First-principles data

Within HSE, BeCdSi2P4 (space group I-4) is found to have a theoretical direct gap E$_{g}$,dir of 2.091 eV.
Ge$_{2}$Ru (space group C2/m, monoclinic) was studied in HSE (remark: doubtful), where its theoretical direct gap E$_{g}$,dir equals 0.562 eV.
Within evGW@r2SCAN, K$_{2}$O$_{4}$RbRe (space group I$\bar{4}$, tetragonal) (at 15 GPa) is found to have a theoretical direct gap E$_{g}$,dir of 5.722 eV.
Within DD-RSH-CAM, Al$_{3}$AsSb$_{2}$ (space group I$\bar{4}$m2, tetragonal) is found to have a theoretical direct gap E$_{g}$,dir of 1.527 eV.
Within QSGW, Ga3BP4 (space group P-4m2) is found to have a theoretical direct gap E$_{g}$,dir of 1.725 eV.
Within r2SCAN+rVV10+SOC, Sr3PbO4 (space group Amm2) (+4.5% biaxial strain in the (100) plane, other dimensions held) is found to have a theoretical direct gap E$_{g}$,dir of 1.818 eV.
Within r²SCAN, I$_{6}$MgRbSb (space group P312, trigonal) (at 6 GPa) is found to have a theoretical direct gap E$_{g}$,dir of 2.436 eV.
Within HSE, As$_{2}$CuGa$_{3}$Te$_{2}$ (space group P$\bar{4}$m2, tetragonal) (+1% biaxial strain in the (110) plane) is found to have a theoretical direct gap E$_{g}$,dir of 0.852 eV.
Within r²SCAN, AlIn$_{4}$N$_{5}$ (space group R3m, rhombohedral) (-4.5% uniaxial strain along [1-100]) is found to have a theoretical direct gap E$_{g}$,dir of 0.149 eV.
When unstrained CaO (NaCl type, Fm-3m) is measured, the smallest direct gap is 6.88 eV (single crystal, 2 K, direct gap at X point). Within GGA-PBEsol, rock-salt CaO (space group Fm-3m) (+2% biaxial strain in the (110) plane) is found to have a theoretical direct gap E$_{g}$,dir of 3.846 eV.
Within GW (G0W0@r2SCAN), LiNbO$_{6}$Sc$_{2}$ (space group R3, rhombohedral) is found to have a theoretical direct gap E$_{g}$,dir of 5.848 eV.
Within HSE, Mg$_{2}$SeTe (space group P4/mmm, tetragonal) is found to have a theoretical direct gap E$_{g}$,dir of 1.652 eV.
LiOTl (space group R$\bar{3}$m, rhombohedral) was studied in r2SCAN+rVV10, where its theoretical direct gap E$_{g}$,dir equals 2.117 eV.
ScAlN2 (space group P3m1) was studied in PBE0, where its theoretical direct gap E$_{g}$,dir equals 5.187 eV.
Within ωB97X, HfOSe (space group P4/nmm, tetragonal) (on the lattice of HfOS) is found to have a theoretical direct gap E$_{g}$,dir of 5.756 eV.
PbSi4C5 (space group R3m) was studied in HISS, where its theoretical direct gap E$_{g}$,dir equals 2.404 eV.